Calculated properties

Task: estimate the r2SCAN+rVV10 + harmonic transition-state theory on rescaled rev-vdW-DF2 geometries and vibrations result for inward migration of O at the ZrSi₂(021) surface with Si termination (c shortest, b longest, most weakly held atom of an adsorbed O layer, 9.8 atoms per nm² (6 per cell), remainder left on the surface, surface minimum to subsurface minimum (≤ 2.58 Å), both lowest-energy sites) (remark: not checked against measurements; magnetic, but relaxed without spin).
Answer: decimal logarithm of the rate constant k in reciprocal seconds at 200 °C 3.1, decimal logarithm of the rate constant k in reciprocal seconds at 300 °C 4.9 and decimal logarithm of the rate constant k in reciprocal seconds at 400 °C 6.1

Q: What does DD-PBE0 on HSE06 geometries give for a substitutional Ta impurity at the Hf site adjacent to a substitutional Y impurity at the Hf site in m-hafnium oxide (charge +1, spin 1/2, about C1 symmetry, nucleus: O with 3 Hf at 2.03 to 2.15 Å, 2.76 Å from the atom with the most spin)?
A: The isotropic part of the ¹⁷O hyperfine tensor is -9.15 MHz, the axial component of the ¹⁷O hyperfine tensor, (A∥ − A_iso)/2 is -10.3 MHz, the CQ(¹⁷O) is -1.31 MHz and the net spin within the atom's Voronoi cell is 0.059 electrons.

Task: estimate the rev-vdW-DF2//r2SCAN+rVV10 result for the reaction H(g) + NH2* → NH* + H2(g) (abstraction by a radical) at a surface C atom at a step's edge on otherwise H-covered 4H-SiC(0001) with bilayer steps (a neighbouring C bears H, 2.62 nm² cell) (remark: r2SCAN+rVV10 missed its lab check on barriers).
Answer: Ea from the adsorbed state 0.02 eV, TS energy vs. separated reactants -0.16 eV, Eb,rev referenced to the adsorbed products 0.65 eV and energetic span of the reaction path, desorption included (largest rise from any state to a later one) 0.07 eV

Task: estimate the binary-encounter-Bethe (BEB) theory on G0W0 levels//ωB97X-D3(BJ) result for gaseous Hf(OMe)3 (name: trimethoxohafnium) (remark: not checked against measurements).
Answer: total electron ionization cross section at 50 eV 18.7 Å², total electron ionization cross section at 70 eV 20.0 Å², total electron ionization cross section at 100 eV 19.6 Å², total electron ionization cross section at 200 eV 15.9 Å², total electron ionization cross section at 500 eV 9.51 Å² and total electron ionization cross section at 1000 eV 5.81 Å²

Task: estimate the PBEsol on r2SCAN+rVV10 geometries result for a free-standing (0001) film of 7 cation layers cut from wurtzite (P63mc) GaN (2×2 cell, with 3 × (OH⁻ added on the positive face and H⁺ added on the negative face), doped with 1 Y for Ga per 35 Å² cell, dopants in the outermost cation layer at the polarization's positive face) (remark: not checked against measurements; sensitive to the arrangement of H).
Answer: ΔE_vac(doped) − ΔE_vac(undoped) with ΔE_vac taken as positive minus negative polar face 0.01 eV

Task: estimate the r2SCAN + harmonic transition-state theory result for S migration by the interstitial mechanism in IrSi in Pnma (on the way S takes a site of Si and pushes that atom out, in the fastest direction, along [001]) (remark: not checked against measurements; one saddle of the network is mostly a move of host atoms, with an assumed prefactor; most of the impurity would be trapped at vacancies, so a measured diffusivity would be lower).
Answer: log₁₀[D(100 °C)/(m² s⁻¹)] -31.1, log₁₀[D(400 °C)/(m² s⁻¹)] -19.8, log₁₀[D(800 °C)/(m² s⁻¹)] -14.6, Arrhenius activation energy Ea of diffusion at 400 °C 1.86 eV and common logarithm of the diffusion frequency factor D₀ in m²/s at 400 °C -5.9

Q: What does r2SCAN molecular dynamics give for the recoil ejection of Cl from the surface of hydroxylated α-Al2O3(0001), with 15.3 bridging OH per nm², then modified (OH replaced by Cl: 0.7 per nm²) (Cl knocked outward at 0° to the surface normal, no atom higher, 1 Cl-Al bond to the substrate, 1.37 nm² supercell at 0 K) (remark: not checked against measurements; it probably comes clear as an ion, and the cost of making it neutral is counted)?
A: The energy threshold for recoil-induced ejection (E_thr) is 6.25 eV and the ratio of threshold recoil energy to frozen-atom removal energy is 1.18.

Task: estimate the HSE06 hybrid DFT result for a substitutional Si impurity at the Al site adjacent to a native N interstitial in wurtzite aluminum nitride (charge +1, spin 1/2, about Cs symmetry, nucleus: N with 1 N at 1.35 Å and 3 Al at 1.88 to 1.96 Å, 1.35 Å from the atom with the most spin).
Answer: ¹⁴N HFC principal value Aii (lowest in magnitude) -9.27 MHz, ¹⁴N principal hyperfine coupling constant (middle by magnitude) -10.2 MHz, principal ¹⁴N hyperfine coupling constant of largest magnitude 45.2 MHz and core spin-polarisation contribution to the ¹⁴N Fermi contact term -17.5 MHz

Q: What does RPBE on rescaled rev-vdW-DF2 geometries give for Nb in place of one Cu atom 1.0 Å below the Al-terminated θ-CuAl2(001) surface (remark: the same calculation in rev-vdW-DF2 missed its lab check on pure metals; reference state: a whole plane shifted sideways, so it may depend on the slab's size)?
A: The impurity segregation energy, E(this site) − E(same site type 3.5 Å deep) is -0.63 eV.

Task: estimate the RPBE on rescaled r2SCAN geometries result for interstitial Br in Cu (copper) in Fm3̄m, cubic (secondary low-energy Br kick-out site at Cu, 9-fold Cu coordination, off-site Cu relaxation, 0.53 Å from nearest ideal Cu site) (remark: not checked against measurements; the small cell strains the interstitial, raising its energy).
Answer: site energy relative to the r2SCAN minimum, Br surrounded by 6 Cu with displaced host Cu, ZPE-uncorrected 0.05 eV

Task: estimate the r2SCAN on HSE06 geometries result for a substitutional B impurity at the Ga site adjacent to a substitutional Fe impurity at the Ga site in wurtzite gallium nitride (charge -1, spin 2, about C1 symmetry, nucleus: N with 3 Ga at 1.91 Å and 1 Fe at 2.06 Å, 2.06 Å from the atom with the most spin).
Answer: e²Qq/h (¹⁴N) -1.29 MHz and net spin within the atom's Voronoi cell 0.075 electrons

Q: What does r2SCAN meta-GGA give for W-for-Al substitution at the Σ11 (113)[11̄0] STGB of L1₂-ordered Al₃Sc (solute coverage of 1.81 nm⁻²)?
A: The minimum W-Al distance is 2.83 Å, the minimum W-Sc distance is 2.89 Å, the tungsten solute charge by Bader partitioning is -1.78 e and the grain boundary expansion relative to the clean boundary, measured along the boundary normal is 0.01 Å.

Task: estimate the r2SCAN meta-GGA result for interstitial Ti in zincblende boron phosphide in F4̄3m, cubic (defect charge +1, spin magnetic moment 3 μB).
Answer: interatomic separation r(Ti-B) for the 4 B atoms closest to Ti 2.08 Å, Ti–B bond-stretching stiffness for each of the 4 B atoms closest to Ti 9.7 eV/Å², interatomic separation r(Ti-P) for the 6 P atoms closest to Ti 2.41 Å and Ti–P bond-stretching stiffness for each of the 6 P atoms closest to Ti 8.6 eV/Å²

Q: What does DFT (PBEsol) give for the band of the antisymmetric N-H stretch of weakly hydrogen-bonded NH2 bonded to Hf and Si (mixed with the N-H stretch of weakly hydrogen-bonded NH bonded to two Si; one mode per cell) at the reacting site after the step N-H* + Hf(NMe2)4 → N-Hf(NMe2)3* + HNMe2 on β-Si₃N₄(0001) with surface densities of 6.0 nm⁻² for NH₂ and 6.0 nm⁻² for NH (lateral cell size 1.5 nm²) (remark: such values missed their lab check in r2SCAN+rVV10; the product may have lower forms)?
A: The harmonic frequency is 3433 1/cm.

Q: What does r2SCAN meta-GGA give for Mg at the Σ3(111)[11̄0] coherent twin boundary in fcc Ir (substitutional at Ir site, 3.12 solute atoms/nm²)?
A: The minimum Mg-Ir distance is 2.71 Å, the magnesium solute charge by Bader partitioning is 1.64 e and the grain boundary expansion relative to the clean boundary, measured along the boundary normal is 0.01 Å.

Q: What does TASK give for a C vacancy with added 3 H near the interface of nitrided SiO2 on the polar faces of 4H-SiC (4H-SiC (0001) Si-face/SiO₂ after nitridation, interface 1, 3.8 Å into the 4H-SiC) (remark: one site in one model; shallow levels aren't counted)?
A: The thermodynamically stable charge state with EF at the 4H-SiC valence band maximum is 1 e and the equilibrium defect charge with EF aligned to the bottom of the conduction band of 4H-SiC is -1 e.

Q: What does r2SCAN with half a core hole give for an O atom (neighbours In at 2.18 Å (which has 6 O), In at 2.18 Å (5 O), In at 2.19 Å (6 O), In at 2.30 Å (6 O)) in amorphous indium-zinc oxide (2:1 In:Zn) (non-defective cell, melt-quench realization 1, spectrum broadened by 1 eV, photon energies calibrated using the experimental ZnO peak) (remark: such values missed their lab check; a learned potential made the glass)?
A: The onset energy of the oxygen K-edge NEXAFS spectrum at the 0.25 Mb level is 531.68 eV, the O K-edge XAS centroid (528–548 eV) is 538.03 eV, the O K-edge NEXAFS peak position (1st of 3) is 534.0 eV, the O K-edge NEXAFS peak energy (2nd peak out of 3) is 538.2 eV and the oxygen K-edge NEXAFS peak position (3rd peak out of 3) is 547.0 eV.

Q: What does r2SCAN on r2SCAN+rVV10 geometries give for a free-standing (100) slab of antipolar orthorhombic (Pbca) Hf₀.₅Zr₀.₅O₂ with 6 cation layers (indices in the a, b, c = 10.0, 5.2, 5.1 Å setting, Hf/Zr alternating plane by plane, after adsorption of 2 HCl per side per 27 Å² cell) (remark: not checked against measurements; sensitive to the arrangement of H)?
A: The size of the vacuum-level shift from one face to the other is 0.00 eV.

Task: estimate the CCSD(T)//ωB97X-D3(BJ) result for RhCl(PF₃) + SiHCl₃ → RhH(SiCl₃)Cl(PF₃) (gas phase, oxidative addition) (remark: the same calculation in ωB97M-V missed its lab check on transition metals' reaction enthalpies).
Answer: enthalpy of reaction at 298 K -201.2 kJ mol⁻¹

Task: estimate the ωB97X-D3(BJ) result for the product complex of the gas-phase ligand exchange Nb(CH3O)5 + Zn(C2H5)2 → Nb(C2H5)(CH3O)4 + Zn(C2H5)(CH3O) (singlet).
Answer: Nb–O distance (bond broken in the reaction) 2.12 Å, niobium-oxygen bond order from Mayer analysis for the bond that the reaction breaks 0.56, Zn–C distance (bond broken in the reaction) 4.32 Å, zinc-carbon bond order from Mayer analysis for the bond that the reaction breaks 0.00, Nb-C bond distance (bond that forms during the reaction) 2.19 Å and Nb-C Mayer bond order (bond formed by the reaction) 1.02

Q: What does r2SCAN+rVV10 give for the reaction Si-O + H2S → Si-SH + H-O of one molecule with one Si-O bond in amorphous SiOCN containing 11 atomic percent hydrogen (modeled as Si₄₀O₄₀N₁₈C₁₀H₁₄) (at one 1.61 Å bond picked as typical, with the attacked Si bonded to 2 O, 1 N and 1 C, and the leaving O to 2 Si at an angle of 152° to the bond, with the molecule beside it, before it reacts) (remark: the glass is a bond-switching model)?
A: The Si–O distance (attacked atom to leaving atom) is 1.62 Å, the Si···S separation of the attacked centre and the guest molecule's S is 3.49 Å, the S–H distance (S from the molecule, H the transferred atom) is 1.33 Å and the leaving O–transferred H separation is 3.10 Å.

Q: What does r2SCAN+rVV10 give for one Nb atom on free-standing monolayer 1T-PtSe2 with two Se vacancies, one in each face and as close as they can be (remark: this method missed its lab check; may not be converged)?
A: The transition-state energy for penetration relative to the free atom is -6.00 eV and the saddle-point energy for Nb permeation through the sheet, relative to bulk Nb is 0.76 eV.

Q: What does G0W0@ωB97X-D3(BJ)//ωB97X-D3(BJ) give for gaseous TaCl4(OEt) (name: tetrachloro(ethoxo)tantalum) (remark: not checked against measurements)?
A: The EB of occupied level 7 (numbered from the HOMO, degenerate levels grouped) is 12.9 eV, the EB of occupied level 8 (numbered from the HOMO, degenerate levels grouped) is 13.2 eV, the EB of occupied level 9 (numbered from the HOMO, degenerate levels grouped) is 13.5 eV, the EB of occupied level 10 (numbered from the HOMO, degenerate levels grouped) is 13.8 eV, the EB of occupied level 11 (numbered from the HOMO, degenerate levels grouped) is 14.1 eV and the EB of occupied level 12 (numbered from the HOMO, degenerate levels grouped) is 14.3 eV.

Q: What does DFT (PBEsol) give for the band of the bend of CH bonded to two C and Ru (the 4th highest in wavenumber of 5 such; 4 modes per cell) at the reacting site after the step Si-H* + Ru(EtCp)(dmpd) → Si-Ru(EtCp)* + Hdmpd (dmpd = 2,4-dimethylpentadienyl) on Si(100)-(2×1):H with one H bonded to each Si of every dimer (lateral cell size 1.2 nm²) (remark: not checked against measurements; the product may have lower forms; rough, from few k-points)?
A: The IR intensity per cell summed over both in-plane directions is 36 km/mol.